Computed values

crystal	space group	functional	result	expt.
LiBa7Ca8(O2)16	#1	PBE0	ρ 4.20 g cm⁻³; ΔE vs. competing phases 65 meV atom⁻¹	-
ordered Ba0.5Ca0.5O2	#127	r²SCAN	ρ 4.44 g cm⁻³; ΔE vs. competing phases 86 meV atom⁻¹; atomisation energy per atom 4.60 eV atom⁻¹	-
Cu2MgGeSe4	#82	r²SCAN+rVV10	ρ 5.02 g cm⁻³; ΔE vs. competing phases 31 meV atom⁻¹; atomisation energy per atom 3.68 eV atom⁻¹	-
K2(NO2)(NO3)	#26	r²SCAN	ρ 2.02 g cm⁻³; ΔE vs. competing phases 16 meV atom⁻¹; atomisation energy per atom 3.85 eV atom⁻¹	-
LuN	#225	r²SCAN	ρ 11.81 g cm⁻³; atomisation energy per atom 6.63 eV atom⁻¹	density = 11.6 g/cm³
LiRuZnSb	#216	r²SCAN+rVV10	ρ 8.12 g cm⁻³; ΔE vs. competing phases 191 meV atom⁻¹; atomisation energy per atom 3.37 eV atom⁻¹; DOS(EF) 0.59 per eV per atom	-
Cd6InO8	Fm-3m	r²SCAN	ρ 7.50 g cm⁻³; ΔE vs. competing phases 92 meV atom⁻¹; atomisation energy per atom 3.33 eV atom⁻¹; DOS(EF) 0.53 per eV per atom	-
Y7H2O7F5	#12	r²SCAN	ρ 5.05 g cm⁻³; ΔE vs. competing phases 6 meV atom⁻¹; atomisation energy per atom 6.45 eV atom⁻¹	-
Zr5Sn4O15	#2	r²SCAN	ρ 6.08 g cm⁻³; ΔE vs. competing phases 58 meV atom⁻¹; atomisation energy per atom 6.37 eV atom⁻¹	-
Ti2RuCu	#123	r²SCAN	ρ 7.54 g cm⁻³; ΔE vs. competing phases 78 meV atom⁻¹; atomisation energy per atom 5.30 eV atom⁻¹; DOS(EF) 0.97 per eV per atom	-
Cu8Ge3	#12	r²SCAN	ρ 8.72 g cm⁻³; ΔE vs. competing phases 62 meV atom⁻¹; atomisation energy per atom 3.83 eV atom⁻¹; DOS(EF) 0.31 per eV per atom	-
Ta3RhGe2C	#216	r²SCAN	ρ 13.07 g cm⁻³; ΔE vs. competing phases 229 meV atom⁻¹; atomisation energy per atom 6.72 eV atom⁻¹; DOS(EF) 0.62 per eV per atom	-